Simulation summary

crystal  space group  system  measured  theory  remark  computed Eg^dir [eV]
tetragonal potassium azide  No. 140  -3% axial strain along [100] at fixed cross-section  -  r²SCAN+D3(BJ)  -  4.639
Al2AsBi  No. 21  -  -  TPSSh  -  1.179
MgTiSiO5  Cc  -  -  HSE06  -  4.758
In2Ga3Sb5  No. 160  -  Ga0.6In0.4Sb (alloy, F-43m): band gap = 0.4 eV (polycrystal, 300 K, electrical and optical)  HSE06  doubtful  0.201
Mg2SeTe  No. 123  -  -  HSE06  -  1.654
strontium molybdate (SrMoO4)  No. 141  in the BaMoO4 lattice  -  HSEsol  -  5.383
Be2HgZnS4  No. 156  -  -  B3PW91  -  2.450
YTeF  No. 166  -  -  HSE06  -  1.695
CaBaSe2  No. 166  -  -  HSE06  -  3.374
thortveitite-type indium germanate  No. 12  -  band gap = 4.43 eV  DD-RSH-CAM  -  5.653
GaSeH  P1  -  -  HISS  -  2.804
mercury(II) cyanamide (HgCN2)  No. 14  +2.4% axial strain along [001] at fixed cross-section  -  DD-RSH-CAM  -  4.333